Simulation summary

Crystal, Space group, Functional, Remark, ΔE_mix vs. I4/mmm MgLa2 and I4/mmm MgCd2 [meV per atom]
Cd3LaMg2, Amm2, PET-OMat-S (machine-learned potential), doubtful: the cell and its end members may not have kept one structure, -116.8
CdLaMg, Cmcm, PET-OMat-S (machine-learned potential), doubtful: the cell and its end members may not have kept one structure, -162.4